First-principles data

## Ge (Fd-3m) doped with 0.463 at.% substitutional Te (2.0×10²⁰ cm⁻³), periodic arrangement of neutral dopant atoms, undoped bulk r2SCAN cell dimensions, without spin-orbit coupling, E_CBM evaluated at L
TASK on r2SCAN geometries results
remark: not checked against measurements; its carriers are neither clearly free nor bound
Te contribution to the conduction band minimum: 1.5 %
conduction band edge spin splitting (minority minus majority): 0.024 eV